Calculated properties

ScTi2Pt in P42/mmc by r2SCAN meta-GGA → E_form -0.60 eV per atom